Calculated properties

rev-vdW-DF2 gives the reaction Hf(CpH)(NH2)Cl2* → Hf(CpH)Cl2* + NH2* on Hf/N-terminated HfN(100) (remark: this method missed its lab check) an ETS − EIS, with the adsorbed reactant as initial state of 0.79 eV.